## electron-impact production of S⁺ from gaseous AuS with neutral Au and 2 free electrons in the final state
CCSD(T)//ωB97X-D3(BJ) results
remark: not checked against measurements; includes a large, rough spin-orbit shift
thermodynamic threshold (T = 0 K): 12.91 eV

## amorphous InGaZnO4, H atom (of a hydroxyl; nearest O at 0.970 and 2.23 Å; its O has Ga at 2.02 Å (which has 5 O), Zn at 2.02 Å (5 O), Ga at 2.08 Å (5 O)) at interstitial H (charge +1; as a hydroxyl; nearest metals Ga at 2.4 Å, Ga at 2.7 Å, Zn at 2.7 Å, Ga at 2.8 Å and Ga at 3.2 Å)
r2SCAN results
remark: such values missed their lab check, which had only other elements; a learned potential made the glass; includes a lasting rearrangement of the glass
²H quadrupole coupling C_Q (eQV_zz/h): 0.284 MHz
EFG tensor asymmetry: 0.01

## α-cristobalite SiO₂(101) surface with 2.4 OSi(CH3)3 and 2.4 OH groups per nm², O atom (in a molecule with no bond to the surface; bonded to C; accepting 2 H bonds from O) of intact adsorbed acetylacetone (enol), adsorption density 0.61 nm⁻²
PBEsol ΔSCF on r2SCAN+rVV10 geometries results
remark: its lab check passed, but had no case like this; one of several forms of this termination; at best metastable, as a reacted form is lower
binding energy Eb of the oxygen 1s level with respect to the vacuum level of the surface without adsorbates (calibrated to one measured line): 536.99 eV
O 1s core-level shift with respect to the substrate line: -0.23 eV

## Ge(001)-2×1, otherwise covered with H, at −3.0% in-plane strain, reaction B2H6(g) → BH3* + BH3(g) (dissociative adsorption) at the two atoms of one dimer (bare Ge and bare Ge), cell cross-section 2.41 nm² parallel to the surface
RPBE//r2SCAN+rVV10 results
remark: not checked against measurements
adsorption energy before reaction (negative if bound): 0.21 eV
energy of reaction between isolated reactants and isolated products: 1.43 eV
reaction energy at the most stable site found, from separated reactants to separated products: 1.07 eV

## Sr₅Ti₄O₁₃ (Ruddlesden-Popper), (001) film at +3% biaxial strain, space group Cmc21, the ideal Ruddlesden-Popper cell's axes a ≤ b
LDA results
remark: not checked against measurements
site-averaged Ti polar displacement δa: 0.114 Å
mean Ti polar displacement along the b axis: 0.114 Å
average polar displacement of Ti along c: 0.000 Å

## β-Si3N4(0001) with 6.0 OH and 6.0 NH per nm², carrying the product of Ru(dmbd)(CO)3 → Ru(dmbd)(CO)2* + CO, reaction Ru(dmbd)(CO)2* + H2 → RuH(CO)2(dmbd·H)*, 1.50 nm² periodic slab, gas held at 10 Pa
transition-state theory on rev-vdW-DF2//r2SCAN+rVV10 results
remark: not checked against measurements; a lower path may exist; the saddle may be that of another motion; the slab has a lower form
log10 k_fwd (k_fwd in s⁻¹, adsorbed reactant) at 250 °C: 6.3

## Cu(111) with adsorbed CH₂C(CH₂)O
rev-vdW-DF2 results
remark: this method missed its lab check
formation energy relative to CH₄(g), H₂O(g) and H₂(g): 3.61 eV

## solution-phase reaction H₂O + Ge(OH)(GeH₃)(SiH₃)₂ → GeH₄ + Ge(OH)₂(SiH₃)₂ (solvent: water), 1 M undissociated species in pure water, implicit solvent only
r2SCAN-D4/SMD//B3LYP-D4 results
remark: checked against only a few measurements
Gibbs free energy change for the reaction at 25 °C: -6.6 kJ mol⁻¹

## single gas-phase pair of neutral Cr and Pd atoms, zero of energy at infinitely separated atoms, lowest electronic state obtained
scalar-relativistic r2SCAN results
remark: not checked against measurements
V(r = 0.6 Å): 1000.6 eV
V(r = 0.7 Å): 548.6 eV
V(r = 0.8 Å): 313.9 eV
V(r = 0.9 Å): 187.1 eV
V(r = 1 Å): 114.5 eV
V(r = 1.1 Å): 70.74 eV

## single gas-phase pair of neutral Ne and K atoms, lowest electronic state identified
scalar-relativistic r2SCAN results
energy of the next electron configuration found above the lowest at 0.125 Å separation: 0.56 eV
energy of the next electron configuration found above the lowest at 0.15 Å separation: 0.92 eV
energy of the next electron configuration found above the lowest at 0.2 Å separation: 0.84 eV
energy of the next electron configuration found above the lowest at 0.25 Å separation: 0.66 eV
energy of the next electron configuration found above the lowest at 0.35 Å separation: 0.33 eV
energy of the next electron configuration found above the lowest at 0.5 Å separation: 0.63 eV

## adsorbate-free (111) surface of CoSi₂ with Si/Co/Si as its top three atomic layers, surface Co atom (bonded to 7 Si, and to W of the adsorbate; 0.6 Å below the adsorbate-free surface's top heavy atom) beside reacted W(CO)6 (split into C5O5W (on Co and Si) and CO (on Co)), adsorption density 0.91 nm⁻²
r2SCAN ΔSCF on r2SCAN+rVV10 geometries results
remark: its lab check passed, but had no case like this; other products may be lower
Co 2p3/2 core-level shift with respect to the substrate line: -0.16 eV
initial-state contribution to the substrate-referenced cobalt 2p3/2 binding-energy shift: -0.08 eV
final-state relaxation term in BE(Co 2p3/2) − BE(substrate Co 2p3/2): -0.08 eV

## Mo(110) (clean), band of the rock of CH3 bonded to C (mixed with the C-C stretch of CH3 bonded to C; the lower in wavenumber of 2 such; one mode per cell) at the reacting site after the step EtSH → SEt* + H* (EtSH dissociates at a bond to H), cell covering 1.1 square nanometres
r2SCAN+rVV10 results
remark: not checked against measurements; the product may have lower forms
IIR per cell (E ⊥ surface): 2.5 km/mol

## aqueous conversion of [Ru(H2P2O7)(H2O)5]⁺ (octahedral, doublet, ligand bound by 1 phosphoryl O, protonated at phosphoryl O ×2) to [Ru(H2P2O7)(H2O)4]⁺ (octahedral, doublet, ligand bound by 2 phosphoryl O, protonated at phosphoryl O ×2), balanced by liquid water; ligand, in any protonation state: pyrophosphate
ωB97M-V/SMD//B3LYP-D4 with 12 explicit outer waters and a learned potential's vibrations results
remark: not checked against measurements; unsure by about 10 kJ/mol
standard Gibbs free energy change at 25 °C: 30.0 kJ mol⁻¹

## gas-phase fragmentation of Al(O)H⁺ to O⁺ and neutral AlH
ωB97M-V//ωB97X-D3(BJ) results
remark: not checked against measurements
dissociation energy at 0 K: 9.23 eV

## Al in Fm3̄m, Fᵢ migration
r2SCAN results
remark: not checked against measurements
migration barrier for 3D diffusion without ZPE correction: 0.58 eV
activation barrier for 3D migration including zero-point vibrational energy: 0.58 eV

## beta-SiC, Ta incorporated on the C sublattice, 1×10²⁰ cm⁻³ defects in the +3 charge state, Ta displaced on relaxation into an interstitial–vacancy-like pair, without phonon–carrier scattering
PBEsol (partly with r2SCAN force constants) + T-matrix and Boltzmann transport results
remark: the same calculation in r2SCAN missed its lab check on dopants that give free carriers
average phonon-defect relaxation rate 1/τ at 2 THz, mass mismatch only: 4.6 ns⁻¹
average phonon-defect relaxation rate 1/τ at 3 THz, mass mismatch only: 67 ns⁻¹
average phonon-defect relaxation rate 1/τ at 4 THz, mass mismatch only: 770 ns⁻¹
average phonon-defect relaxation rate 1/τ at 6 THz, mass mismatch only: 120 ns⁻¹
average phonon-defect relaxation rate 1/τ at 8 THz, mass mismatch only: 66 ns⁻¹
average phonon-defect relaxation rate 1/τ at 12 THz, mass mismatch only: 94 ns⁻¹